- Fe₅CoGa₂ (Pbam, #55), under uniaxial strain of -1.5% in the [100] direction: DFT-PBEsol calculated electronic band gap 0.0 eV
- VPtSe3Te (Pm): PBEsol+DMFT calculated electronic band gap 0.0 eV
- LiVPt₂ (P4/mmm, #123): DFT-HSE06 calculated electronic band gap 0.0 eV
- half-Heusler TiPtGe, under biaxial strain of +2.4% in the (110) plane: DFT-HSE06 calculated electronic band gap 1.4 eV